{"compound": "Al2CS", "space_group": "R3m", "system": "P substituting for S, 25% P", "method": "PBEsol", "DOS near E_F (about ±0.4 eV) [states/eV per atom]": 0.197}
{"compound": "WMoS2Te2", "space_group": "No. 156", "system": "As(S) (next to 3 W), 25% As", "method": "rVV10", "remark": "doubtful", "total spin magnetic moment of the cell [Bohr magnetons]": 0.452, "largest atomic spin magnetic moment [Bohr magnetons]": 0.163}
{"compound": "Pb3Sn2S4Se", "space_group": "No. 160", "system": "(11-20) face, 6.4 Å film", "method": "PBE", "ionization potential [eV]": 4.37}
{"compound": "TiW", "space_group": "No. 11", "system": "(001) face, 10.3 Å film", "method": "PBE", "work function Φ [eV]": 2.76}